Within MACE-MPA-0 (machine-learned potential), CaMgZn2Al [I-4m2, #119] is found to have a shear modulus (VRH average) of 23.11 GPa, a Hill-averaged Young's modulus of 59.84 GPa, an elastic constant C11 of 63.29 GPa, an elastic constant C12 of 39.07 GPa, an elastic constant C13 of 38.53 GPa and an elastic constant C33 of 80.64 GPa.

Sr2MgPbTe4 [P2/m, #10] was studied in PET-OMAD-S (machine-learned potential), where its shear modulus (VRH average) equals 21.10 GPa, its Hill-averaged Young's modulus equals 53.16 GPa, its Poisson's ratio (Voigt–Reuss–Hill average) equals 0.260, its longitudinal wave velocity of the polycrystalline aggregate equals 3.354 km/s, its polycrystalline transverse sound velocity equals 1.911 km/s and its elastic Debye temperature θD equals 197.3 K.

YCoNiB2 [I-4m2, #119] was studied in SevenNet-0 (machine-learned potential), where its shear modulus (VRH average) equals 73.71 GPa, its Hill-averaged Young's modulus equals 188.8 GPa, its elastic constant C11 equals 294.5 GPa, its elastic constant C12 equals 92.81 GPa, its elastic constant C13 equals 90.90 GPa and its elastic constant C33 equals 184.1 GPa.

Al2Ga2SbAs3 [Pmm2] was studied in PET-OMat-S (machine-learned potential), where its shear modulus (VRH average) equals 35.53 GPa, its Hill-averaged Young's modulus equals 88.55 GPa, its Poisson's ratio (Voigt–Reuss–Hill average) equals 0.246, its Vickers hardness predicted by an empirical model equals 5.365 GPa, its longitudinal wave velocity of the polycrystalline aggregate equals 4.873 km/s and its polycrystalline transverse sound velocity equals 2.828 km/s.